formula	case	method	remark	result
bare Ta(110)	Si atom (in H3NSi3; bonded to H and N, and to 2 Ta of the surface) of reacted trisilylamine (split into H3NSi3 (on Ta) and 6 × H (on Ta)), coverage 0.81 per nm²	r2SCAN+rVV10	other products may be lower	Si–H bond length 1.49 Å; Si–N bond length 1.79 Å; shortest Si–Ta_surf bond distance 2.52 Å; maximum Si–Ta bond distance to the substrate 2.93 Å; height z (z = 0 at the top heavy atom of the adsorbate-free surface) 2.0 Å
(NH$_2$ + H)/Si(100)-(2×1) (one pair per dimer, all NH$_2$ on one side of the row)	surface Si atom (bonded to H and 2 Si, and to C of the adsorbate; 1.6 Å below the adsorbate-free surface's top heavy atom) beside reacted HCOOH (inserted into a surface Si-Si bond), coverage 0.85 per nm²	r2SCAN+rVV10	other products may be lower	Si–H bond length 1.50 Å; shortest Si–Si bond length 2.34 Å; longest Si–Si bond length 2.35 Å; Si–C bond length to the adsorbate 1.95 Å
bare TiN(100)	Si atom (bonded to 2 H, and to N of the surface) of intact adsorbed SiH2, coverage 0.86 per nm²	r2SCAN+rVV10	-	Si–H bond length 1.59 Å; Si(adsorbate)-N(surface) bond distance 1.81 Å; height z (z = 0 at the top heavy atom of the adsorbate-free surface) 1.8 Å